DFT results

compound, space group, case, functional, electron effective mass [electron masses]
orthorhombic AlAsO4, "C2221, no. 20", -, LDA, 0.51
rhombohedral Mg7Se5Te2, "R3m, no. 160", uniaxial strain ε = -1% along [11-20], r²SCAN, 0.22
Ga3N2As, R32, -, r²SCAN+rVV10, 0.23
SrAg2SiO3Se, P1, -, TPSS, 0.24